Task: estimate the DFT-HSE06 result for a (010) slab of La₄N₂SSe₂ in C2/m (t_film = 6.0 Å).
Answer: calculated band gap 0.60 eV

Q: What does DFT-r2SCAN give for Bi_S in Sr₂Fe₃O₃S₂ in Pbam (1-in-8 replacement)?
A: The energy of substitution is 3.56 eV.

Q: What does DFT-PBEsol give for a (0001) slab of MnNi₃ in P6₃/mmc (t_film = 8.1 Å)?
A: The work function is 5.00 eV.

Task: estimate the SOGGA result for a (101̄1) slab of Sr₆Pt₂Au in P3̄1m (t_film = 9.5 Å) (remark: doubtful: it includes the strain energy of another functional's geometry).
Answer: surface energy γ 0.55 J m-2

Q: What does DFT-PBEsol give for Cs₂VCl₄Br₂ in I4/mmm?
A: The calculated band gap is 0.00 eV.

Task: estimate the DFT-r2SCAN result for Al substituting for Sn in Ba3Rh4Sn4 in I-42m (1 in 12).
Answer: electronic density of states near the Fermi level (within about 0.4 eV) 0.544 states/eV per atom

Q: What does DFT-HSE06 give for a (112̄0) slab of NiAs-type titanium monoselenide (t_film = 10.1 Å)?
A: The work function is 3.72 eV.

Task: estimate the mBEEF result for the (101) surface of HfMoSi4 in P4/mmm (12.0 Å film).
Answer: electronic density of states near the Fermi level (within about 0.2 eV) 0.438 states/eV per atom

Task: estimate the PBEsol+DMFT result for Mn_Sc⁰ in ScMnRuSi₂ in I4̄m2 (25 atoms per supercell).
Answer: largest long-lived d-shell local moment in the paramagnetic state 3.823 Bohr magnetons and max. d-shell μ_inst 3.926 Bohr magnetons

Q: What does r2SCAN+SOC give for Ca substituting for Mg in MgW2O6 in Pmn21 (1 in 4) (remark: doubtful: it includes the strain energy of another functional's geometry)?
A: The energy of substitution is -1.62 eV.

Task: estimate the DD-RSH-CAM result for lithium niobate-type zinc metagermanate.
Answer: calculated band gap 4.73 eV

Q: What does DFT-r2SCAN give for P substituting for Se in CdZn7S7Se in P3m1 (1 in 4) (remark: doubtful: the moment doesn't fit the electron count, so bands are partly filled on this k-mesh)?
A: The total magnetic moment per cell is 0.778 Bohr magnetons and the max. atomic spin moment ms is 0.263 Bohr magnetons.

Q: What does DFT-r2SCAN give for GdY₃Sc₄O₁₂ in Pm?
A: The magnetic moment per atom is 0.35 μB/atom.

Q: What does DFT-HSE06 give for a (112̄0) slab of SrNi₂F₆ in P3̄1m (t_film = 7.8 Å)?
A: The electron affinity χ is 2.87 eV.

Task: estimate the DFT-HSE06 result for ordered Si₀.₅Ge₀.₅O₂ in C222₁.
Answer: V/N 15.2 A^3/atom

Task: estimate the DFT-r2SCAN result for a (100) slab of LaOsGe₃ in I4mm (t_film = 4.4 Å).
Answer: surface energy γ 1.22 J m-2